First-principles data

NbAs (niobium arsenide) (I41md), substrate-free layer, 1.77 nm thick, parallel to the (001) plane, 12 atomic layers thick, inequivalent surfaces, Nb-terminated top covered by an ordered fluorine overlayer at 8.3 atoms nm⁻², T = 300 K, current ∥ the less conductive in-plane ⟨100⟩ axis; RPBE on rescaled r2SCAN geometries (remark: not checked against measurements); G_ball/W (ΔEF = -0.2 eV) 6.66 G₀/nm; G_ball/W (ΔEF = -0.1 eV) 5.52 G₀/nm; G_ball/W (ΔEF = +0.1 eV) 3.78 G₀/nm; G_ball/W (ΔEF = +0.2 eV) 3.35 G₀/nm
wurtzite ZnO doped with 66.7% Mg on the cation sites, (0001) film, biaxial strain ε = +2%, one Mg32Zn16O48 quasirandom cell, no domain walls; r2SCAN (remark: the same calculation in r2SCAN+rVV10 missed its lab check); d33,f along the film normal 20.80 pm/V